B3 beryllium telluride / PBEsol on HSE06 bands + SOC / electron mobility at 300 K (mean over directions): 448.4 cm²/(V s) / hole mobility at 300 K (mean over directions): 608.1 cm²/(V s) [experimental value: hole mobility = 20 cm²/(V s) (zincblende, 298 K)]